{"compound": "monoclinic Mg2Sn4Te2SSe3", "space_group": "Cm", "method": "GGA-PBEsol", "bulk modulus B [GPa]": 51}
{"compound": "tetragonal ZnAt2", "space_group": "P42/nmc", "method": "LDA", "bulk modulus B [GPa]": 18}
{"compound": "triclinic MgZnCdO3", "space_group": "P1", "method": "MACE-MPA-0+D3(BJ) (machine-learned potential)", "bulk modulus B [GPa]": 110}
{"compound": "cubic SrCaGe", "space_group": "F-43m", "method": "PET-OMat-S (machine-learned potential)", "bulk modulus B [GPa]": 31}
{"compound": "monoclinic BeZn3Hg2S5Se", "space_group": "Cm", "method": "GGA-PBEsol", "bulk modulus B [GPa]": 69}
{"compound": "tetragonal BaPtZn2Si", "space_group": "I4mm", "method": "PET-OMat-S (machine-learned potential)", "bulk modulus B [GPa]": 68}
{"compound": "hexagonal Zn2C", "space_group": "P63/mmc", "method": "SevenNet-0 (machine-learned potential)", "bulk modulus B [GPa]": 73}
{"compound": "tetragonal BaSrZn2", "space_group": "P4/mmm", "method": "GGA-PBEsol", "bulk modulus B [GPa]": 26}
{"compound": "orthorhombic In5PAsSb3", "space_group": "Imm2", "method": "PET-OMAD-S (machine-learned potential)", "bulk modulus B [GPa]": 48}
{"compound": "tetragonal InAl2PAs2", "space_group": "I-4m2", "method": "GGA-PBEsol", "bulk modulus B [GPa]": 71}
{"compound": "hexagonal Na2LiAs", "space_group": "P63/mmc", "method": "PET-MAD-S 1.6+D3(BJ) (machine-learned potential)", "bulk modulus B [GPa]": 28}
{"compound": "Mg3TiPd4", "space_group": "P4/mmm", "method": "PET-OMat-S (machine-learned potential)", "bulk modulus B [GPa]": 96}
{"compound": "tetragonal BaSrMg2", "space_group": "P4/mmm", "method": "HSE", "bulk modulus B [GPa]": 18}
{"compound": "tetragonal WNi2Al3", "space_group": "P4/mmm", "method": "GGA-PBEsol", "bulk modulus B [GPa]": 187}
{"compound": "rhombohedral Pb3ZnS3Te", "space_group": "R3m", "method": "BLYP", "remark": "doubtful: it relaxed to a cell whose proportions differ from the given one's by over 8%", "bulk modulus B [GPa]": 17}
{"compound": "tetragonal CaTaIr", "space_group": "P4/nmm", "method": "PET-OMat-S (machine-learned potential)", "bulk modulus B [GPa]": 82}